Computed values

- NbMnLiO4 (space group #95): PBE+U maximum local spin moment 4.631 Bohr magnetons
- Nb4VS8 (space group P63/mmc): PBE maximum local spin moment 1.987 Bohr magnetons
- CeCuZnP2 (space group P3m1): LDA maximum local spin moment 0.720 Bohr magnetons
- MnCs2S2 (space group #72): r2SCAN maximum local spin moment 4.215 Bohr magnetons